Simulation summary

Calculations on K4Pa3NbO12 (space group Im-3m, No. 229) with r2SCAN yield a density of states effective mass for electrons of 11 m0, an effective density of states at the conduction band edge at 300 K of 8.9e+20 cm⁻³, a CB1–CB2 separation of 0.00 eV, a m_h of 2.8 m0, a DOS effective mass m*_DOS (holes) of 9.2 m0 and a N_V (300 K) of 7.1e+20 cm⁻³.
With r2SCAN+rVV10, we obtain for Y4AuAsTe2 (space group P2/m, No. 10) an Y 4d partial density of states at the Fermi level per eV per Y atom of 0.92, an Au 5d partial density of states at the Fermi level per eV per Au atom of 0.057, an As 4s partial density of states at the Fermi level per eV per As atom of 0.004, an As 4p partial density of states at the Fermi level per eV per As atom of 0.087, a Te 5s partial density of states at the Fermi level per eV per Te atom of 0.007 and a Te 5p partial density of states at the Fermi level per eV per Te atom of 0.11.
With r2SCAN shifted to the HSE06 gap, we obtain for Pr4O3Br4 (space group Pmm2, No. 25) a long-wavelength index of refraction of 2.36, an ε_inf of 5.55, a 589 nm refractive index of 2.71, a birefringence in the long-wavelength limit of 0.129, a birefringence value (Δn) at λ = 589 nm of 0.488 and a direct absorption onset at α = 1 μm⁻¹ of 1.78 eV.
With r2SCAN, we obtain for Am2O2S (space group P-3m1) a total magnetic moment per atom of 2.40 Bohr magnetons per atom.